Calculated properties

AgHgSI [P2₁2₁2₁, no. 19] by r²SCAN+rVV10 => hole mass in the heaviest direction 7.26 mₑ, holes' distance to the next band at their edge 0.09 eV, electrons' least distance to the next band, among the states near their edge 1.02 eV, holes' least distance to the next band, among the states near their edge 0.00 eV
tungsten oxytribromide (WOBr₃) [C2/m, no. 12] by r²SCAN => volume 27.0 Å³/atom
Ba₂C₆As [R3̄m, no. 166] by r²SCAN+rVV10 => share of sunlight that a flat surface absorbs 64 %, plasmonic quality −ε1/ε2 at 1550 nm 1.66, reflectance at 1550 nm 69 %, contrast of the reflectance between polarisations at 1550 nm 56 points
Sr₂ScTaO₆ [I4/m, no. 87] by HSE06 => calculated least direct gap 5.09 eV
TlNi₂S₃ [R3̄m, no. 166] by r²SCAN => static dielectric constant 22.9
K₅CuAs₂ [P6₃/mmc, no. 194] by an independent-particle absorption spectrum (r²SCAN+rVV10, shifted to HSE06's gap) => birefringence at 589 nm 1.160, refractive index at 589 nm 3.13, calculated height of the onset of absorption above the band gap 0.65 eV
MgSb2I2 [R-3m], temperature: 300, bands: hse06, carriers: holes, doping: 19 by phonons at Γ and the response to a field (r²SCAN+rVV10) => static permittivity, as AMSET was given it 8.7, polar phonon's effective energy 23 meV
Li₂CaSi [Fm3̄m, no. 225] by r²SCAN => volume 17.6 Å³/atom
TaMoBC [Cmcm] by time-dependent LDA => main peak of electron energy loss by TDDFT 26.0 eV
CeFePN [P4/nmm, no. 129] by r²SCAN => volume 13.8 Å³/atom
Au₂Ga₂Sb [I4/mmm, no. 139] by r²SCAN => density 11.01 g/cm³, energy above competing phases 158 meV/atom, cohesive energy 3.05 eV/atom, states at Fermi level 0.33 per eV per atom
matlockite-type bismuth oxybromide by HSE06+D3 => calculated least direct gap 3.30 eV, density 8.45 g/cm³; vs experiment: smallest direct gap = 3.0 eV (293 K, optical absorption), density = 8.082 g/cm³ (tetragonal, 288 K)
YAlS₃ [Ama2, no. 40] by r²SCAN+rVV10 => density-of-states mass of the electrons 1.18 mₑ, electron mass in the lightest direction 0.31 mₑ, electron mass in the heaviest direction 3.71 mₑ, electrons' distance to the next band at their edge 0.14 eV, density-of-states mass of the holes 3.86 mₑ, hole mass in the lightest direction 0.90 mₑ
Li5Tl2 [R-3m] by GGA-PBEsol => ratio of the highest to the lowest resistivity by direction 1.04, phonon-limited resistivity at 300 K along the best direction 18.20 μΩ cm, resistivity at 300 K of a square wire 8 nm wide 32.2 μΩ cm, Drude lifetime of the electrons at 300 K 8.0 fs, plasma energy in PBEsol 5.77 eV, phonon-limited resistivity at 77 K by Ziman's formula 3.36 μΩ cm
LiYS₂ [R3̄m, no. 166] by r²SCAN+rVV10 => formation energy -2.14 eV/atom
TlPbO₃ [R3c, no. 161] by r²SCAN => density 10.05 g/cm³, energy above competing phases 94 meV/atom, cohesive energy 3.54 eV/atom, states at Fermi level 0.30 per eV per atom
NaBa₂CuO₄ [I4/mmm, no. 139] by r²SCAN+rVV10 with independent particles and HSE06's gap, where absorption reaches 1 per μm (remark: by direct transitions alone, 0.54 eV above the indirect gap) => photon energy at which absorption reaches 1 per μm 2.83 eV
SrPbHf2O6 [Imm2] by HSE06 => formation energy -3.01 eV/atom
SrLaNi₃As₃O [P4/nmm, no. 129] by r²SCAN => spin polarisation of the current, negative for the minority spin 0.0 %, lowest plasma frequency of any direction 0.30 eV, highest plasma frequency of any direction 4.72 eV, resistivity times mean free path 15.4 10⁻¹⁶ Ω m², resistivity times mean free path, along the best axis 10.3 10⁻¹⁶ Ω m², root-mean-square Fermi velocity 4.48 10⁵ m/s
K₂HCl [P4/mmm, no. 123], temperature: 600, doping: 21 by r²SCAN => conductivity mass with 10²¹ electrons per cm³ at 600 K 0.78 mₑ, complexity factor with 10²¹ electrons per cm³ at 600 K 2.8, peak power factor with electrons at 600 K for 10 fs along the best axis 36.2 μW/(cm K²), conductivity mass with 10²¹ holes per cm³ at 600 K 5.02 mₑ, complexity factor with 10²¹ holes per cm³ at 600 K 1.3, peak power factor with holes at 600 K for 10 fs along the best axis 34.6 μW/(cm K²)
CALYO (CaYAlO₄) [I4mm, no. 107] by r²SCAN => hydrostatic piezoelectric coefficient 0.7 pC/N, least principal strain coefficient in a field along the polar axis -2.1 pC/N, largest piezoelectric shear coefficient 5.9 pC/N, largest coupling of a shear thickness vibration 1.9 %
KCaIrH₆ [F4̄3m, no. 216] by r²SCAN => density 4.33 g/cm³, energy above competing phases -14 meV/atom, cohesive energy 3.28 eV/atom
indium oxychloride (InOCl) [Pmmn, no. 59] by r²SCAN+rVV10 => calculated band gap 3.08 eV
BaSnP2Se6 [P21] by r²SCAN+rVV10, for one domain at 0 K => size of the longitudinal piezoelectric coefficient d along c 0.0 pC/N
ZrZnIn₂ [P4/mmm, no. 123], element: Zr by PBEsol, harmonic => root-mean-square displacement of Zr along one axis at 298 K by PBEsol 0.072 Å
SrPb(BO₃)₂ [R3̄, no. 148] by r²SCAN => volume 12.6 Å³/atom
NaPd₂H₂ [I4/mmm, no. 139] by r²SCAN => calculated band gap 0.00 eV
CsCu4As2 [R-3m] by r²SCAN => spin polarisation of the current, negative for the minority spin 0.0 %
Rb2AtI6Br [P1] by an optimally tuned hybrid with spin-orbit coupling => calculated band gap 2.85 eV
MgPt₄Ga₄ [R3̄m, no. 166] by r²SCAN => volume 16.0 Å³/atom
BaSrAu₂Sb₂ [P6̄m2, no. 187] by r²SCAN+rVV10 => formation energy -1.00 eV/atom
Ti₂O₃(OH)₂·2H₂O [C2/m, no. 12] by r²SCAN => net magnetic moment 0.00 μB/atom